Calculated properties

Within r2SCAN, Sc4SbTeSe2 (space group P2/m) is found to have a volume-normalized absorption cross section of a small nanosphere in water (400–700 nm) of 18 μm²/μm³ and a volume-normalized absorption cross section of a small nanosphere in water (700–1350 nm) of 13 μm²/μm³.